Computed values

## thortveitite-type In2Ge2O7 (space group C2/m), (110) surface, 10.6 Å film
MACE-MPA-0 (machine-learned potential) results
surface energy: 0.7 J/m²

## iron pyrite (FeS2), sulfur-site phosphorus, 12.5% P
GGA-PBEsol results
net spin moment of the cell: 1 μB
largest spin moment on one atom: 0.312 μB

## trigonal chromium(III) chloride (space group P3212), neutral chromium monovacancy (site 1 of 2), 24-atom cell, Cl-rich
rev-vdW-DF2 results
defect formation energy: 0.6 eV

## monoclinic NbVO5 (niobium vanadium oxide) (space group Cm), (010) facet, 7.5 Å film
SCAN results
ionization potential: 7.4 eV

## orthorhombic titanium monosilicide (space group Cmmm), (100) facet, 5.5 Å film
r²SCAN results
work function: 4.0 eV

## Co2NiSi6 (space group P-3m1), Ge substituting for Si (next to 4 Co), 1 in 24
r²SCAN results
density of states within about 0.4 eV of the Fermi level: 0.236 states/eV per atom

## trigonal In3AlP4 (indium aluminum phosphide) (space group P3m1), (11-20) facet, 8.1 Å film
RPBE results
remark: doubtful: it includes the strain energy of another functional's geometry
surface energy: 0.5 J/m²

## rhombohedral Mg4SnSi3N8 (space group R3m)
GGA-PBE results
elastic Debye temperature: 636.4 K

## trigonal intermetallic CoAgAl (space group P3m1), (11-20) facet, 7.0 Å film
r²SCAN results
net moment: 0.6 μB per atom

## AlIn3As4 (space group P-43m), Ti substituting for In, 1 in 12
GGA-PBEsol results
net spin moment of the cell: 0.926 μB
largest spin moment on one atom: 0.728 μB

## trigonal Ge3Si (space group P3m1), (11-20) facet, 10.0 Å film, hydrogen-capped
r²SCAN results
electron affinity: 3.4 eV

## AlN (space group F-43m), neutral N interstitial, 54-atom cell
r²SCAN results
remark: doubtful
net spin moment of the cell: 1 μB

## orthorhombic Ba2SnAs2 (barium tin arsenide) (space group Cmc21)
GGA-PBEsol results
volume: 32 Å³ per atom

## Pt2Ni2Si3Ge (space group I4mm)
GGA-PBEsol results
energy of formation: -0.5 eV per atom

## monoclinic HfZrSe4 (hafnium zirconium selenide) (space group P21/m), (010) facet, 5.9 Å film
GGA-PBEsol results
remark: doubtful: it includes the strain energy of another functional's geometry
surface energy: 1.1 J/m²

## rhombohedral Sn3Ge3N8 (space group R3), nitrogen-site carbon (next to 3 Sn), 1 in 16
SevenNet-0 (machine-learned potential) results
substitution energy: 2.6 eV

## chalcopyrite copper gallium diselenide, (110) facet, 4.0 Å film
LDA results
ionization potential: 5.7 eV

## α-VSO5 (space group P4/n), neutral oxygen monovacancy (1-fold site), 28-atom cell
HSE results
calculated gap between filled and empty levels: 2.117 eV
net spin moment of the cell: 6 μB
largest spin moment on one atom: 2.106 μB

## Th8CdCu3 (space group P422)
r2SCAN+SOC results
remark: doubtful: it includes the strain energy of another functional's geometry
energy of mixing from Th2Cu and Th2Cd in the I4/mcm structure: 20.68 meV/atom

## trigonal ZrSSe (space group P3m1), two-dimensional (2D) nanosheet, 2 layers
SCAN results
remark: doubtful
ionization potential: 6.2 eV

## cristobalite silica (space group P41212), (001) facet, 5.3 Å film
PBE+D3(BJ) results
electron affinity: 4.6 eV
experiment: SiO2 (amorphous): electron affinity 0.9 eV (298 K)

## trigonal Na2MnN2 (sodium manganese nitride) (space group P-3m1)
LDA results
net moment: 0.5 μB per atom

## rhombohedral MgPb3Se4 (magnesium lead selenide) (space group R-3m), neutral magnesium monovacancy, 32-atom cell, from the pure elements
r²SCAN results
defect formation energy: 3.6 eV

## monoclinic Bi4AsTe2Se2Br (space group Cm)
PET-OMat-S+D3(BJ) (machine-learned potential) results
shear modulus (Hill average): 14.77 GPa
Young's modulus (Hill average): 37.98 GPa
highest zone-centre vibration of the computed cell: 170.6 cm⁻¹
energy of mixing from Bi4AsTe4Br and Bi4AsSe4Br in the C2/m structure: 1.388 meV/atom